Calculated properties

Task: estimate the HSE06 result for P substituting for S (site 3 of 6) in Hg2Zn2S3Te [Pm] (1 in 12) (remark: doubtful).
Answer: substitution energy 1.33 eV

Q: What does HSE06 give for Pd substituting for Zr in cubic BaZrO3 [Pm-3m] (1 in 8)?
A: The substitution energy is 10.13 eV.

Task: estimate the HSE06 result for Sb substituting for Ge in La3In4Ge [I4/mcm] (1 in 4).
Answer: substitution energy -1.14 eV

Q: What does HSE06 give for substitutional Cl on the Se site (next to 1 In and 3 Sn) in In3Sn3Se8 [R-3m, No. 166] (substitution level 1/16)?
A: The substitution energy is -1.50 eV.

Q: What does PET-OMAD-S (machine-learned potential) give for substitutional Si on the Cu site in Cu3AsS4 [P-43m, No. 215] (substitution level 1/12)?
A: The substitution energy is -0.48 eV.

Task: estimate the HSE06 result for substitutional N on the O site (site 2 of 6) in LaTiNbO6 [C2, No. 5] (substitution level 1/24).
Answer: substitution energy 5.77 eV

Task: estimate the PBEsol result for substitutional Pb on the As site (site 1 of 2) in Hf2As [P31m, No. 157] (substitution level 1/9).
Answer: substitution energy 2.96 eV

Q: What does PBEsol give for Lu substituting for Pb (site 2 of 2) in Pb3O4 [Pbam] (1 in 12)?
A: The substitution energy is -4.41 eV.

Q: What does r2SCAN+D3(BJ)-ATM give for In substituting for Si in Ge5Si [P31m] (1 in 6) (remark: doubtful)?
A: The substitution energy is 0.55 eV.

Q: What does AM05 give for substitutional Cd on the Cu site in LiLa2CuO2S2 [P-4m2, No. 115] (substitution level 1/4) (remark: doubtful: it includes the strain energy of another functional's geometry)?
A: The substitution energy is 1.37 eV.

Task: estimate the MS0 result for substitutional As on the Sn site in Mg6GaSn [P4/mmm, No. 123] (substitution level 1/8) (remark: doubtful: it includes the strain energy of another functional's geometry).
Answer: substitution energy -0.08 eV

Task: estimate the r2SCAN result for In substituting for V in ScVO4 [C2/c] (1 in 4) (remark: doubtful: two programs disagree under PBEsol).
Answer: substitution energy 7.25 eV

Q: What does PET-OMat-S (machine-learned potential) give for substitutional Zn on the In site in InGaAlN3 [Cc, No. 9] (substitution level 1/6)?
A: The substitution energy is 0.51 eV.

Q: What does r2SCAN+rVV10 give for Co substituting for Ge (site 1 of 2) in Ge [P43212] (1 in 48)?
A: The substitution energy is 2.26 eV.

Q: What does OFR2 give for substitutional Ge on the Sn site in SrMg2SnSi [I4mm, No. 107] (substitution level 1/5) (remark: doubtful: it includes the strain energy of another functional's geometry)?
A: The substitution energy is -0.08 eV.

Task: estimate the r2SCAN result for substitutional Sn on the In site (site 5 of 8) in ordered InP0.125As0.875 [Cm, No. 8] (substitution level 1/16) (remark: doubtful).
Answer: substitution energy 1.18 eV

Q: What does MACE-MPA-0 (machine-learned potential) give for Ir substituting for Cu in L12 PdCu3 [Pm-3m] (1 in 24)?
A: The substitution energy is 0.95 eV.

Q: What does r2SCAN+D3(BJ) give for substitutional Ge on the Al site in AlSnO3 [P-31m, No. 162] (substitution level 1/6)?
A: The substitution energy is 4.87 eV.

Task: estimate the N12 result for substitutional Cu on the Cd site in ordered Mg0.5Cd0.25Zn0.25S [I-42m, No. 121] (substitution level 1/4) (remark: doubtful: it includes the strain energy of another functional's geometry).
Answer: substitution energy 1.80 eV

Q: What does rVV10 give for Mo substituting for Sn in α-SnO [P4/nmm] (1 in 16)?
A: The substitution energy is 2.39 eV.

Q: What does PBEsol give for Al substituting for Ga (next to 4 Sb) in Ga2AsSb [P3m1] (1 in 16)?
A: The substitution energy is 0.07 eV.

Q: What does r2SCAN+D3(BJ)-ATM give for substitutional As on the Hg site (site 1 of 2) in Cd4Hg2SSe5 [R3, No. 146] (substitution level 1/4) (remark: doubtful)?
A: The substitution energy is 2.24 eV.

Task: estimate the PET-OMat-S (machine-learned potential) result for substitutional Lu on the Sc site in a sheet of ScI3 (substitution level 1/8).
Answer: substitution energy -0.47 eV

Task: estimate the HSE06 result for Cu substituting for Ti in Ti3Sn [Pm-3m] (1 in 24).
Answer: substitution energy 0.36 eV